First-principles data

According to PBEsol, Ru2AuAl3 in Cmmm has an E_form of -0.6 eV per atom. As measured, SrIn2O4 (tunnel structure, Pnma) has a band gap of 3.6 eV. According to DD-RSH-CAM, SrIn2O4 in Fd-3m has a calculated VBM–CBM gap of 4.7 eV. According to HSE06, InGa2AlSb4 in Amm2 has a calculated VBM–CBM gap of 0.7 eV. At the r²SCAN level, BaSr3Cl4I4 in I4mm (remark: doubtful) shows a direction-averaged hole mass mh (harmonic mean) of 0.669 m_0. At the r²SCAN level, GaAl4As4Sb in Imm2 (on the lattice of InAl4As4Sb) shows an average nearest-neighbor distance ⟨dNN⟩ of 2.524 angstrom and a mean Ga-site bond distance (CN = 4) of 2.515 angstrom. At the r²SCAN level, Zr2ScFe3Pt6 in C2/m shows a mean bond length at the Sc site for 12-fold coordination of 2.798 angstrom and a mean bond length at the Zr site for 12-fold coordination of 2.803 angstrom. According to HSE06, BaSb2B2O7 in R32 has a calculated Eg^dir of 4.144 eV. At the LDA level, LaCoGe3 in I4mm shows an E_form of -0.6 eV per atom.